Calculated properties

| crystal | symmetry | system | functional | remark | result |
|---|---|---|---|---|---|
| NbWS2Se2 | P3m1 | neutral Se_W, 24-atom host supercell | r²SCAN+SOC | - | DOS near EF (about ±0.4 eV) 0.478 states/eV per atom |
| InMo | Pm-3m | - | DFT (PBE) | - | DOS near EF (about ±0.4 eV) 1.194 states/eV per atom; isotropic shear modulus μ (Hill approximation) 43.89 GPa; aggregate Young's modulus Y (VRH) 119.7 GPa; ΔE_mix vs. Im-3m Mo and Im-3m In 599.4 meV per atom |
| Sr3CrN3 | P6_3/m | Co_Cr, substituted fraction x = 1/4 | DFT (PBE) | - | DOS near EF (about ±0.4 eV) 0.349 states/eV per atom; spin polarization around the Fermi energy -17.56 %; total spin moment per cell 0.898 μB; largest local spin magnetic moment μ_spin 0.622 μB |
| B1 niobium carbide | - | B_C, substituted fraction x = 1/16 | DFT-LDA | - | DOS near EF (about ±0.4 eV) 0.366 states/eV per atom |
| Ti2CN | P4/mmm | Nb_Ti (next to 2 C and 4 N), substituted fraction x = 1/16 | DFT (PBE) | - | DOS near EF (about ±0.4 eV) 0.320 states/eV per atom |
| TaWSSe3 | P3m1 | Sb substituting for W, 1 in 4 | r2SCAN meta-GGA | - | DOS near EF (about ±0.4 eV) 0.434 states/eV per atom |
| TiCoSi | Pnma | - | DFT-LDA | - | DOS near EF (about ±0.4 eV) 0.810 states/eV per atom |
| WGeSi | I4mm | neutral B_i, 27-atom host supercell | DFT (PBE) | - | DOS near EF (about ±0.4 eV) 0.231 states/eV per atom |
| SnGe9 | R3m | - | vdW-DF-cx | - | DOS near EF (about ±0.4 eV) 0.056 states/eV per atom |
| fcc potassium | - | - | RPBE | - | DOS near EF (about ±0.4 eV) 0.832 states/eV per atom |
| Si2CGe | P3m1 | Al_Si (4-fold site), substituted fraction x = 1/18 | DFT (PBEsol) | doubtful | DOS near EF (about ±0.4 eV) 0.252 states/eV per atom |
| beta-diniobium nitride | - | neutral V_N (site 1 of 2), 27-atom host supercell | r2SCAN meta-GGA | - | DOS near EF (about ±0.4 eV) 0.487 states/eV per atom |
| tantalum diselenide | P6_3/mmc | Bi_Se, substituted fraction x = 1/16 | PBE+D3(BJ) | - | DOS near EF (about ±0.4 eV) 0.626 states/eV per atom |
| A15 V3Sn | Pm-3n | Pb_Sn, doped with 25% lead | DFT (PBE) | doubtful | DOS near EF (about ±0.4 eV) 1.207 states/eV per atom |
| yttrium hexaboride | Pm-3m | neutral V_B, 28-atom host supercell | r2SCAN meta-GGA | - | DOS near EF (about ±0.4 eV) 0.139 states/eV per atom |
| diamond-cubic Ge | Fd-3m | Sn substituting for Ge, 1 in 32 | GFN1-xTB (tight binding) | - | DOS near EF (about ±0.4 eV) 0.060 states/eV per atom |
| Ti8C5 | R-3m | - | DFT (PBEsol) | - | DOS near EF (about ±0.4 eV) 0.502 states/eV per atom |
| Zr2Ga | I4/mcm | neutral Ga vacancy, 24-atom cell | DFT (PBE) | - | DOS near EF (about ±0.4 eV) 1.034 states/eV per atom |
| TiTaSi4 | F222 | - | DFT (PBE) | - | DOS near EF (about ±0.4 eV) 0.276 states/eV per atom |
| Si5Ge2C | P-42m | - | DFT (PBEsol) | - | DOS near EF (about ±0.4 eV) 0.106 states/eV per atom; isotropic shear modulus μ (Hill approximation) 65.99 GPa; aggregate Young's modulus Y (VRH) 163.3 GPa; ΔE_mix vs. P-43m Si5Ge3 and P-43m Si5C3 129.6 meV per atom; Poisson's ratio (Hill) 0.237; hardness (Vickers, empirical estimate) 9.965 GPa |
| Sc5Cl8 | C2/m | - | r²SCAN+rVV10 | doubtful | DOS near EF (about ±0.4 eV) 0.324 states/eV per atom |
| silicon carbide (11-20) | P6_3/mmc | 5.7 Å thick layer | revPBE | doubtful | DOS near EF (about ±0.4 eV) 0.088 states/eV per atom |
| CSi3 | P3m1 | neutral V_Si (next to 1 C), 36-atom host supercell | DFT (PBEsol) | - | DOS near EF (about ±0.4 eV) 0.162 states/eV per atom |
| ZrRe2 | P63/mmc | neutral N interstitial, 36-atom cell | r2SCAN meta-GGA | doubtful: the average over energy may be far from the value at the Fermi level itself, and can even change the other way | DOS near EF (about ±0.4 eV) 0.803 states/eV per atom |